First-principles data

At the r²SCAN level, a Zn atom (bonded to 4 O; 3.22 Å from the defect) at an O vacancy holding one H (charge -1; as H on metal; the missing O was bonded to 1 In, 1 Ga and 2 Zn; nearest metals Ga at 1.7 Å, Zn at 2.0 Å, Zn at 2.4 Å, In at 3.1 Å and Ga at 3.2 Å) in a-InGaZnO4 (remark: not checked against measurements; a learned potential made the glass; it may ionize in a larger cell; metals trap two of the electrons, and in HSE06 such forms are almost never as stable as charge +1; without the cell's charged background, about 0.2 eV higher per unit of positive charge; with the core hole its sign may differ) shows an initial-state Zn 1s binding-energy shift (relative to its element's mean in the defect-free film) of 0.23 eV and an initial-state Zn 1s binding-energy shift (relative to the same atom without the defect) of 0.01 eV. At the rev-vdW-DF2//r²SCAN+rVV10 level, the reaction O-H* + BuCHCH2 → O-(BuCHCH2·H)* (BuCHCH2 = 1-hexene) on OH-terminated amorphous SiO2 (4.1 OH nm⁻²) (surface cell area 1.45 nm²) (remark: r2SCAN+rVV10 missed its lab check on barriers; a higher saddle may lie on the way; an unconfirmed saddle; one patch of a glass that a learned potential made; the slab has a lower form) shows an activation barrier (from the adsorbed state) of 1.38 eV and a transition-state energy (relative to the separated reactants) of 0.70 eV.